Calculated properties

LDA gives the (100) surface of CaIrSn$_3$ (I4mm, #107) (9.5-Å-thick slab) (remark: doubtful: it includes the strain energy of another functional's geometry) a γ$_{surf}$ of 0.84 J/m^2.
PBEsol gives the (100) surface of RbMgAgTe$_2$ (I$\bar{4}$m2, #119) (6.7-Å-thick slab) a γ$_{surf}$ of 0.47 J/m^2.
PET-MAD-S 1.6 (machine-learned potential) gives the (100) surface of IrIn (C2/m) (12.0 Å film) (remark: doubtful: the cells may differ in a second way, such as a distortion that only some of them made, so their differences needn't come from the stated change) a γ$_{surf}$ of 1.54 J/m^2.
PET-OMat-S (machine-learned potential) gives the (001) surface of WMoIrAg (Pmma) (9.8 Å film) a γ$_{surf}$ of 2.57 J/m^2.